DFT results

HSE06 hybrid DFT run on sodium diselenide (NaSe) (P63/mmc, hexagonal), constrained to the NaS lattice finished: density of states within about 0.4 eV of the Fermi level = 0.269 states/eV per atom